Relaxed structures from a DFT study of atomic I adsorbed on Si-terminated Mo3Si(110) precovered with 14.8 F per nm²

They can include metastable forms and reference structures, such as a clean host or a free molecule. Learned potentials proposed many of the starting structures, and made any amorphous part.

A slab (F20IMo48Si24), relaxed in rev-vdW-DF2 with the first 32 atoms held:
93
Lattice="11.9807 0 0 -3.9936 11.2955 0 0 0 22.5" pbc="T T F"
Si 5.99 0 6
Si 9.984 1.412 6
Si 1.997 2.824 6
Si 5.99 4.236 6
Si -1.997 5.648 6
Si 1.997 7.06 6
Si 5.99 8.472 6
Si -1.997 9.884 6
Mo 0.499 0.706 6.865
Mo 3.494 0.706 6.865
Mo -0.499 3.53 6.865
Mo 8.486 3.53 6.865
Mo 4.493 6.354 6.865
Mo 7.488 6.354 6.865
Mo 0.499 9.178 6.865
Mo 3.494 9.178 6.865
Mo 7.987 0.706 7.729
Mo 5.99 2.118 7.729
Mo 3.994 3.53 7.729
Mo 1.997 4.942 7.729
Mo 0 6.354 7.729
Mo -1.997 7.766 7.729
Mo 7.987 9.178 7.729
Mo 5.99 10.589 7.729
Mo 1.498 2.118 8.594
Mo 10.483 2.118 8.594
Mo 6.489 4.942 8.594
Mo 9.485 4.942 8.594
Mo 2.496 7.766 8.594
Mo 5.491 7.766 8.594
Mo -1.498 10.589 8.594
Mo 1.498 10.589 8.594
Si 4 1.44 9.402
Si 8.001 2.813 9.44
Si -0.016 4.248 9.439
Si 3.986 5.619 9.402
Si 7.982 7.077 9.441
Si 0.006 8.455 9.406
Si 3.988 9.9 9.406
Si 7.991 11.278 9.441
Mo -2.545 9.124 10.334
Mo 6.539 9.231 10.336
Mo 9.462 0.639 10.386
Mo 6.529 0.784 10.372
Mo 5.454 3.478 10.394
Mo 2.532 3.582 10.393
Mo 1.458 6.276 10.373
Mo -1.477 6.42 10.388
Mo 0.001 2.113 11.04
Mo 7.986 4.947 11.041
Mo 3.979 7.738 11.025
Mo 0.014 10.617 11.024
Mo 1.977 0.745 11.137
Mo 6.009 6.313 11.138
Mo 9.983 3.528 11.217
Mo 1.997 9.178 11.179
Mo -0.449 7.994 11.948
Mo 4.443 10.362 11.949
Mo 4.449 1.879 11.961
Mo 7.492 2.306 12.005
Mo 0.492 4.755 12.005
Mo 3.537 5.179 11.96
Mo 8.411 7.807 12.11
Mo 7.566 10.552 12.109
Si 5.784 8.308 12.761
Si -1.791 10.043 12.761
Si 1.975 7.662 13.238
Si 2.014 10.686 13.244
Si 1.888 1.958 13.34
Si 10.148 2.076 13.29
Si 9.808 4.986 13.289
Si 6.096 5.099 13.34
F 2.11 5.963 13.55
F 10.467 0.447 13.642
F 5.867 1.09 13.554
F 1.455 3.542 13.703
F 6.52 3.513 13.702
F 9.481 6.609 13.653
F 8.571 1.893 13.901
F 3.485 2.196 13.921
F 4.498 4.867 13.922
F -0.594 5.17 13.897
F 0.387 7.661 13.939
F 3.604 10.691 13.94
F 5.297 8.012 14.285
F -1.3 10.343 14.283
F 1.26 1.262 14.636
F 10.901 2.607 14.603
F 9.064 4.442 14.602
F 6.726 5.792 14.636
F 2.756 8.07 14.57
I 7.987 9.184 14.597
F 1.239 10.275 14.578

A slab (F20IMo48Si24), relaxed in rev-vdW-DF2 with the first 32 atoms held:
93
Lattice="11.9807 0 0 -3.9936 11.2955 0 0 0 22.5" pbc="T T F"
Si 5.99 0 6
Si 9.984 1.412 6
Si 1.997 2.824 6
Si 5.99 4.236 6
Si -1.997 5.648 6
Si 1.997 7.06 6
Si 5.99 8.472 6
Si -1.997 9.884 6
Mo 0.499 0.706 6.865
Mo 3.494 0.706 6.865
Mo -0.499 3.53 6.865
Mo 8.486 3.53 6.865
Mo 4.493 6.354 6.865
Mo 7.488 6.354 6.865
Mo 0.499 9.178 6.865
Mo 3.494 9.178 6.865
Mo 7.987 0.706 7.729
Mo 5.99 2.118 7.729
Mo 3.994 3.53 7.729
Mo 1.997 4.942 7.729
Mo 0 6.354 7.729
Mo -1.997 7.766 7.729
Mo 7.987 9.178 7.729
Mo 5.99 10.589 7.729
Mo 1.498 2.118 8.594
Mo 10.483 2.118 8.594
Mo 6.489 4.942 8.594
Mo 9.485 4.942 8.594
Mo 2.496 7.766 8.594
Mo 5.491 7.766 8.594
Mo -1.498 10.589 8.594
Mo 1.498 10.589 8.594
Si 4.005 1.412 9.412
Si 7.984 2.79 9.413
Si 0.013 4.259 9.407
Si 3.976 5.625 9.405
Si 7.961 7.068 9.441
Si 0.005 8.461 9.408
Si 7.959 11.283 9.409
Si 3.994 9.895 9.463
Mo -2.549 9.141 10.274
Mo 9.429 0.62 10.436
Mo 6.551 0.743 10.412
Mo 5.436 3.435 10.381
Mo 2.527 3.578 10.39
Mo 1.465 6.283 10.389
Mo -1.483 6.417 10.365
Mo 6.535 9.211 10.435
Mo -0.012 2.135 11.012
Mo 7.953 4.926 11.027
Mo 1.977 0.721 11.136
Mo 9.98 3.577 11.093
Mo 5.962 6.256 11.117
Mo 3.98 7.769 11.06
Mo -0.027 10.591 11.072
Mo 1.989 9.147 11.197
Mo -0.505 7.976 11.942
Mo 4.424 1.875 11.971
Mo 7.567 2.323 11.971
Mo 0.453 4.733 11.983
Mo 3.516 5.163 11.967
Mo 8.507 7.717 11.971
Mo 7.582 10.8 12.038
Mo 4.565 10.314 12.17
Si -2.03 9.918 12.786
Si 10.167 1.735 12.883
Si 5.692 8.008 12.995
Si 1.848 1.937 13.35
Si 9.779 4.894 13.293
Si 6.091 4.952 13.298
Si 1.924 7.666 13.281
Si 1.708 10.674 13.256
F 5.64 1.054 13.621
F 2.179 5.991 13.602
F 8.619 1.665 13.741
F 6.514 3.35 13.657
F 1.37 3.515 13.685
F 9.411 6.493 13.676
F 7.256 7.912 13.724
F 3.434 2.254 13.899
F 4.493 4.718 13.883
F -0.624 5.069 13.888
F 0.296 7.543 13.898
F 3.248 10.624 13.962
F 10.901 2.271 14.238
F 4.971 7.574 14.381
F -1.891 9.964 14.402
F 0.816 10.249 14.517
I 6.337 10.527 14.51
F 9.089 4.226 14.569
F 6.726 5.558 14.631
F 1.318 1.227 14.677
F 2.541 8.168 14.665

A slab (F20IMo48Si24), relaxed in rev-vdW-DF2 with the first 32 atoms held:
93
Lattice="11.9807 0 0 -3.9936 11.2955 0 0 0 22.5" pbc="T T F"
Si 5.99 0 6
Si 9.984 1.412 6
Si 1.997 2.824 6
Si 5.99 4.236 6
Si -1.997 5.648 6
Si 1.997 7.06 6
Si 5.99 8.472 6
Si -1.997 9.884 6
Mo 0.499 0.706 6.865
Mo 3.494 0.706 6.865
Mo -0.499 3.53 6.865
Mo 8.486 3.53 6.865
Mo 4.493 6.354 6.865
Mo 7.488 6.354 6.865
Mo 0.499 9.178 6.865
Mo 3.494 9.178 6.865
Mo 7.987 0.706 7.729
Mo 5.99 2.118 7.729
Mo 3.994 3.53 7.729
Mo 1.997 4.942 7.729
Mo 0 6.354 7.729
Mo -1.997 7.766 7.729
Mo 7.987 9.178 7.729
Mo 5.99 10.589 7.729
Mo 1.498 2.118 8.594
Mo 10.483 2.118 8.594
Mo 6.489 4.942 8.594
Mo 9.485 4.942 8.594
Mo 2.496 7.766 8.594
Mo 5.491 7.766 8.594
Mo -1.498 10.589 8.594
Mo 1.498 10.589 8.594
Si 4.011 1.438 9.398
Si 7.985 2.793 9.409
Si 0.003 4.246 9.419
Si 3.984 5.618 9.405
Si 7.971 7.085 9.43
Si -0.002 8.466 9.421
Si 4.002 9.903 9.407
Si 7.979 11.265 9.442
Mo 9.454 0.628 10.408
Mo 6.542 0.775 10.39
Mo 5.448 3.473 10.393
Mo 2.53 3.583 10.402
Mo 1.459 6.282 10.382
Mo -1.463 6.403 10.36
Mo -2.522 9.095 10.37
Mo 6.549 9.242 10.43
Mo 8.006 4.932 11.035
Mo 4.004 7.744 11.01
Mo 1.987 0.72 11.067
Mo 0.019 2.116 11.062
Mo 9.988 3.507 11.107
Mo 6.003 6.301 11.139
Mo 2.003 9.15 11.112
Mo 0.053 10.628 11.073
Mo 4.362 1.938 11.965
Mo 7.591 2.353 11.983
Mo 0.39 4.791 11.982
Mo 3.549 5.174 11.972
Mo -0.461 7.931 11.966
Mo 4.351 10.408 11.96
Mo 8.406 7.633 12.084
Mo 7.67 10.641 12.127
Si -1.77 10.069 12.743
Si 9.767 5.576 12.907
Si 5.72 8.21 12.885
Si 1.645 2.23 13.225
Si 1.607 10.928 13.181
Si 10.202 2.186 13.293
Si 2.1 7.837 13.29
Si 6.14 5.064 13.396
F 6.627 3.465 13.647
F 2.383 6.188 13.623
F 10.677 0.61 13.704
F 5.402 1.26 13.741
F -0.63 5.604 13.696
F 5.345 9.727 13.725
F 3.237 11.059 13.703
F 3.24 2.449 13.784
F 1.281 3.811 13.759
F 8.633 1.925 13.892
F 4.543 4.742 13.898
F 0.533 7.773 13.951
F 5.214 7.437 14.229
F 9.132 5.066 14.311
F -1.461 10.404 14.301
F 1.121 1.436 14.515
F 1.059 10.293 14.543
F 10.796 2.926 14.58
F 2.866 8.403 14.573
I 8.072 8.836 14.563
F 6.724 5.598 14.779

A slab (F20Mo48Si24), relaxed in rev-vdW-DF2 with the first 32 atoms held:
92
Lattice="11.9807 0 0 -3.9936 11.2955 0 0 0 22.5" pbc="T T F"
Si 5.99 0 6
Si 9.984 1.412 6
Si 1.997 2.824 6
Si 5.99 4.236 6
Si -1.997 5.648 6
Si 1.997 7.06 6
Si 5.99 8.472 6
Si -1.997 9.884 6
Mo 0.499 0.706 6.865
Mo 3.494 0.706 6.865
Mo -0.499 3.53 6.865
Mo 8.486 3.53 6.865
Mo 4.493 6.354 6.865
Mo 7.488 6.354 6.865
Mo 0.499 9.178 6.865
Mo 3.494 9.178 6.865
Mo 7.987 0.706 7.729
Mo 5.99 2.118 7.729
Mo 3.994 3.53 7.729
Mo 1.997 4.942 7.729
Mo 0 6.354 7.729
Mo -1.997 7.766 7.729
Mo 7.987 9.178 7.729
Mo 5.99 10.589 7.729
Mo 1.498 2.118 8.594
Mo 10.483 2.118 8.594
Mo 6.489 4.942 8.594
Mo 9.485 4.942 8.594
Mo 2.496 7.766 8.594
Mo 5.491 7.766 8.594
Mo -1.498 10.589 8.594
Mo 1.498 10.589 8.594
Si 3.994 1.429 9.41
Si 7.976 2.805 9.423
Si 0.003 4.246 9.424
Si 3.989 5.625 9.416
Si 7.971 7.065 9.434
Si 0.002 8.451 9.399
Si 3.98 9.892 9.44
Si -3.989 11.284 9.431
Mo -2.539 9.103 10.291
Mo 9.443 0.648 10.365
Mo 6.518 0.769 10.382
Mo 5.438 3.47 10.39
Mo 2.521 3.584 10.404
Mo 1.459 6.279 10.38
Mo -1.481 6.398 10.384
Mo 6.521 9.228 10.353
Mo 7.974 4.932 11.03
Mo -0.035 2.117 11.051
Mo 9.967 3.537 11.124
Mo 3.972 7.747 11.069
Mo -0.016 10.597 11.056
Mo 1.969 0.732 11.153
Mo 6 6.328 11.167
Mo 1.982 9.154 11.167
Mo -0.456 7.964 11.94
Mo 4.442 1.889 11.959
Mo 7.532 2.277 11.993
Mo 0.454 4.758 11.998
Mo 3.531 5.187 11.977
Mo 8.453 7.718 11.985
Mo 4.478 10.408 11.996
Mo 7.532 10.656 12.041
Si -1.912 9.947 12.724
Si 10.136 1.445 12.901
Si 5.786 8.372 12.914
Si 1.959 7.6 13.217
Si 1.874 10.657 13.234
Si 9.749 4.887 13.313
Si 1.898 1.91 13.387
Si 6.102 5.086 13.352
F 5.783 1.06 13.568
F 2.087 5.894 13.57
F 8.594 1.576 13.744
F 1.285 3.436 13.71
F 6.55 3.485 13.671
F 9.27 6.465 13.707
F 7.358 8.878 13.661
F 3.49 2.337 13.877
F 4.514 4.855 13.936
F -0.658 5.133 13.887
F 0.351 7.58 13.906
F 3.409 10.591 13.961
F 10.911 1.76 14.296
F -1.974 9.921 14.342
F 5.257 7.95 14.379
F 0.956 10.261 14.488
F 9.149 4.143 14.592
F 6.768 5.738 14.648
F 2.683 8.045 14.568
F 1.483 1.174 14.734
